PBEsol run on VNbW2C2 (space group Pm, #6) finished: polycrystalline longitudinal sound velocity = 6.421 km/s, vt (polycrystal) = 3.671 km/s, Debye temperature from elastic wave velocities = 526.7 K
PBEsol+DMFT run on Fe2SnSi3 (space group I4mm) finished: calculated band gap = 0.00 eV